compound & space group & theory & unit-cell parameter a [Å] & c-axis length [Å] \\
\hline
ordered In$_{0.5}$Ga$_{0.5}$Bi & P$\bar{4}$m2 & PBEsol & 4.784 & 4.793 \\